First-principles data

Formula	Case	Theory	Remark	E_rel (q = +3, from the q = +2 geometry) [eV]	Huang–Rhys factor in charge state +3, starting from the geometry of charge state +2	Effective phonon energy ħΩ in charge state +3, along the +3/+2 configuration coordinate [meV]	E_rel (q = +2, from the q = +3 geometry) [eV]	Huang–Rhys factor in charge state +2, starting from the geometry of charge state +3	Effective phonon energy ħΩ in charge state +2, along the +3/+2 configuration coordinate [meV]
monoclinic HfO2	technetium dopant on a hafnium site, total spin moment of 0 μB in the +3 charge state and 1 μB in the +2 charge state	DD-r2SCAN	such values missed their lab check	0.85	21	32	0.96	24	33